At the r2SCAN+U shifted to the HSE06 gap level, AgNiF6 (R-3) shows a computed offset of the absorption onset above the band gap of 0.01 eV, a threshold energy for direct absorption of 10 per micrometer of 1.14 eV, an α$_{dir}$(589 nm) of 16 per μm and an ideal solar conversion efficiency of a 0.5 micron thick PV cell without phonon-assisted absorption of 26.7 %.